{"formula": "alpha-Al2O3", "sg": "R-3c", "case": "vanadium (V, which isn't a vacancy) on Al's site, charge +1, spin 1/2, about C1 symmetry, nucleus: Al with 6 O at 1.83 to 2.00 Å, 2.83 Å from the atom with the most spin", "xc": "HSE06 hybrid DFT", "net spin on the atom (in its Voronoi cell) [electrons]": 0.003, "net s spin on the atom (in its PAW sphere) [electrons]": 0.001}
{"formula": "ScAl", "sg": "Pm-3m", "case": "Zr on Sc's site", "xc": "r2SCAN meta-GGA", "Bader charge of Zr [e]": 0.73, "magnetic moment of Zr [μB]": 0, "relaxation volume [Å³]": -0.1, "shortest Zr-Al distance [Å]": 2.93, "shortest Zr-Sc distance [Å]": 3.35}
{"formula": "simulation model 2 of a non-crystalline SiO2 layer over non-crystalline InGaZnO4", "case": "O atom (bonded to 1 H at 0.98 Å, 1 In at 2.06 Å and 1 Ga at 2.12 Å; bonded to the added H; 1.6 Å into the amorphous InGaZnO4 from the interface) at a Ga vacancy with added H (charge +2; spin moment 2 μB; 2.2 Å into the amorphous InGaZnO4 from the interface) in a stack", "xc": "r²SCAN ΔSCF on HSE06 geometries", "remark": "atoms' shifts narrowly missed their lab check; one small model of the interface; the mean of any spin-split line; includes a wider rearrangement of the stack; atoms move off their sites", "core-level O 1s binding-energy shift (relative to the same atom without the defect) [eV]": 1.72}
{"formula": "protonolysis channel of the gas-phase Ti(CH3)Cl3 + HN(CH3)2 reaction leading to Ti(N(CH3)2)Cl3 + CH4", "xc": "PBE0-D3(BJ)//ωB97X-D3(BJ)", "remark": "the same calculation in ωB97M-V missed its lab check on activation energies", "activation enthalpy at 298 K (from separated reactants, singlet path) [kJ/mol]": 38.6}
{"formula": "monoclinic zirconium dioxide", "case": "yttrium incorporated on the zirconium sublattice paired with interstitial hydrogen (Y_Zr–H_i), charge +1, spin 1/2, about C1 symmetry", "xc": "HSE06 hybrid DFT", "remark": "a lower, rearranged state exists", "net spin on all the H atoms [electrons]": 0.00, "net spin on all the O atoms [electrons]": 1.04, "net spin on all the Y atoms [electrons]": 0.01, "net spin on all the Zr atoms [electrons]": -0.04}
{"formula": "amorphous In-Ga mixed oxide with a molar In-to-Ga ratio of 1:5", "case": "Ga atom (neighbours O at 1.79, 1.80, 1.85 and 1.95 Å; nearest metal Ga at 2.73 Å; 2.97 Å from the defect) at interstitial H (charge +1; as a hydroxyl; nearest metals Ga at 2.4 Å, In at 2.6 Å, Ga at 2.7 Å, Ga at 2.9 Å and Ga at 3.0 Å)", "xc": "r2SCAN meta-GGA", "remark": "such values missed their lab check; a learned potential made the glass", "quadrupole coupling C_Q of ⁷¹Ga [MHz]": 25.1, "field-gradient asymmetry η": 0.56}
{"formula": "O-modified Ru(10-10) (13.1 O nm⁻² added to the bare surface)", "case": "recoil ejection of RuO from the surface, kick along the outward normal to the group RuO as a whole with ligands that it shared with its neighbours, which has 8 Ru-Ru, 2 Ru-O and 2 O-Ru bonds to the surface and whose Ru lies 1.59 Å below the highest atom, 0.92 nm² cell at 0 K, one trajectory after a recoil of 10.74 eV", "xc": "r²SCAN molecular dynamics", "magnetic moment within the RuO's atomic spheres (at 146.07 fs) [μB]": 3.35, "magnetic moment within the RuO's atomic spheres (at 200.06 fs) [μB]": 3.36}
{"formula": "carbon (C)", "sg": "Fd-3m, #227", "case": "substitutional tin paired with a lattice vacancy (SnC–VC), charge +1, spin 1/2, about C2h symmetry, nucleus: C with 3 C at 1.51 Å and 1 Sn at 2.09 Å, with the most spin, mean of 2 alike", "xc": "DD-PBE0 on HSE06 geometries", "isotropic ¹³C hyperfine coupling a [MHz]": 69.1, "axial ¹³C hyperfine coupling b (A∥ = a + 2b) [MHz]": 27.6, "net spin on the atom (in its Voronoi cell) [electrons]": 0.232}
{"formula": "NH2 adsorbed on Si-terminated NbSi2(10-12) precovered with 5.9 N per nm²", "case": "1.53 nm² cell", "xc": "rev-vdW-DF2", "remark": "this method missed its lab check on clean surfaces; the surface itself rearranges; the layer has a lower arrangement that the search missed", "formation energy (against NH3(g) and H2(g)) [eV]": -1.21, "change in adsorption energy from the clean surface (positive if weaker) [eV]": 0.06}
{"formula": "ClF3 adsorbate on chlorinated P2_1/c HfO2(-111), 2.3 terminal and 6.9 bridging Cl nm⁻²", "case": "coverage 0.76 per nm², intact", "xc": "ωB97M-V//r²SCAN+rVV10", "remark": "not checked against measurements; partly dissociated, with a bond stretched by over 18%; at best metastable, as a reacted form is lower in r2SCAN+rVV10", "adsorption energy (negative if bound) [eV]": -0.42}
{"formula": "purple plague (AuAl2)", "sg": "Fm-3m, #225", "case": "titanium diffusion by exchange with a vacancy, on Al's site, paired with a vacancy of Al, rich limits set by the pure elements or spontaneous vacancies, ignoring other compounds", "xc": "RPBE on r²SCAN geometries", "remark": "the same calculation in r2SCAN missed its lab check; diffusion in real samples may be far faster", "activation energy of diffusion with equilibrium vacancies (Au-rich) [eV]": 1.74, "activation energy of diffusion with equilibrium vacancies (Al-rich) [eV]": 2.37}
{"formula": "Ru atom dissolved interstitially in amorphous Sc2O3", "case": "charge +1, Fermi level at mid-gap, mean over cells' lowest sites", "xc": "HSE06 on r²SCAN geometries", "remark": "not checked against measurements; a learned potential made the glass", "solution energy (against a free Ru atom) [eV]": -2.95}